First-principles data

At the MACE-MPA-0 (machine-learned potential) level, rhombohedral Cd3Zn2S4Se (space group R3m, rhombohedral) shows a G_Hill of 16.93 GPa, a modulus of elasticity (Hill average) of 45.78 GPa, a C11 of 77.85 GPa, a C12 of 36.73 GPa, a C13 of 34.43 GPa and a C33 of 99.09 GPa.
According to hybrid DFT (HSE06), cubic zirconium copper sulfide ZrCu3S4 (space group P-43m, cubic) (on the lattice of TiCu3S4) (remark: doubtful: the average over energy may be far from the value at the Fermi level itself, and can even change the other way) has a mean density of states in a window of roughly ±0.2 eV centred on E_F of 0.925 states/eV per atom.